Calculated properties

Compound & Case & Functional & Remark & Infrared intensity (per cell, field normal to the surface) [km/mol] \\
\hline
(0001) surface of β-Si$_3$N$_4$ bearing 6.0 NH$_2$ and 6.0 NH per square nanometer & band of the scissor of NH2 bonded to Hf (mixed with the scissor of NH2 bonded to Si; one mode per cell) at the reacting site before the step N-Hf(NH2)(NMe2)2* + NH3 → N-Hf(NH2)2(NMe2)* + HNMe2 (earlier: Hf(NMe2)4 binds at N-H and loses NMe2 as HNMe2, then NH3 replaces the grafted group's NMe2 with NH2, releasing HNMe2), 1.5 nm² surface cell & r²SCAN+rVV10 & not checked against measurements & 6.2 \\
bare Al(111) & band of the antisymmetric Al-O stretch of O bonded to three Al (the lower in wavenumber of 2 such; one mode per cell) at the reacting site after the step MoO2Cl2 → MoOCl2* + O*, 1.1 nm² cell & DFT-PBEsol & not checked against measurements; the product may have lower forms & 0.0 \\